First-principles data

| formula | system | theory | remark | Si 2p3/2 XPS chemical shift referenced to the Si atom bonded to Si and 3 Cl in the free Si₂Cl₆ molecule [eV] |
|---|---|---|---|---|
| hydroxylated monoclinic HfO2(-111), with 2.3 terminal OH, 2.3 bridging OH and 2.3 H2O per nm² | Si atom (in Cl4Si2; bonded to Cl and Si, and to 2 O of the surface) of reacted Si2Cl6 (split into Cl4Si2 (on O) and 2 × Cl (on Hf)), coverage 0.76 per nm² | HSE06 ΔSCF on r2SCAN+rVV10 geometries | not checked against measurements; other products may be lower | -1.98 |